Computed values

Crystal & Case & Functional & Remark & Result \\
\hline
thermal ALD of CoSi on Co/Si-terminated CoSi(100) from Co(tmeda)Cl2, then Si2Cl6, then H2 & doses: 10 Pa for 2 s then 100 Pa for 10 s then 100 Pa for 10 s, with 5 s purges, tmeda: tetramethylethylenediamine & a mean-field microkinetic model on rev-vdW-DF2 (worse than guessing on published processes) & this model missed its lab check; growth from the precursor alone may be false; the precursor already loosens a ligand as it lands; the model has no sink for the precursor's carbon, so any that stays limits growth; some by-products' volatility is assumed; self-limited growth, off the film's composition & net Co growth per cycle at 200 °C 3.5 atoms/nm²; net Si growth per cycle at 200 °C 2.4 atoms/nm²; net Co growth per cycle at 300 °C 8.4 atoms/nm²; net Si growth per cycle at 300 °C 3.7 atoms/nm² \\
thermal ALD process for CoSi2 with Co(CH2CHCH2)(CO)3 as the first precursor and Si3H8 as the second reactant on Si-terminated CoSi2(111) & doses: 10 Pa for 2 s then 100 Pa for 10 s, with 5 s purges & a mean-field microkinetic model on r²SCAN+rVV10//rev-vdW-DF2 (worse than guessing on published processes) & this model missed its lab check; growth from the precursor alone may be false; the model has no sink for the precursor's carbon, so any that stays limits growth; no growth of CoSi2, with solid C favoured; that may be false, as this functional puts deposition too far uphill; not yet steady & net Co growth per cycle at 100 °C 0.035 atoms/nm²; net Si growth per cycle at 100 °C 0.069 atoms/nm² \\